Computed values

* CdPt5As (P4/mmm): r2SCAN V/N 16.4 Å^3/atom
* Cu16Bi7SeO32 (C2): r2SCAN+U (remark: the magnetic order is undecided) largest site-resolved magnetic moment 0.64 μB, magnetization 0.05 T, absolute spin polarisation at the Fermi level 84 %, E(lowest non-FM order) − E(FM) -4 meV per magnetic atom
* In4Pt4Sr3 (Immm), neutral V_In defect, in the indium-rich limit: r2SCAN E_f 1.76 eV
* Rh4Hf3Si4 (Immm): r2SCAN theoretical density 10.43 g/cm3, formation energy with respect to competing phases 26 meV per atom, cohesive energy 6.47 eV/atom, total density of states (TDOS) at E_F 0.45 per eV per atom
* Pd7Te(100) (Fm-3m): PBEsol surface energy σ 1.50 J m⁻²
* Sr3Ge2Se7 (P21/c): r2SCAN+rVV10 magnetic moment per atom 0.00 μB per atom
* Zr15O32Te (P1): PBE0 computed band-gap energy 5.17 eV
* Nb12Al3C8 (P63/mcm), neutral Al vacancy, Al-rich: r2SCAN E_f 2.88 eV